First-principles data

Ba2CaB2Se4O2 [P-1] by DFT-PBEsol (remark: without LO-TO splitting) → highest zone-center phonon 1319 cm-1
Hf₃NbCN₃ [Amm2, no. 38] by MACE-MPA-0 (machine-learned potential) (remark: without LO-TO splitting) → highest zone-center phonon 540 cm-1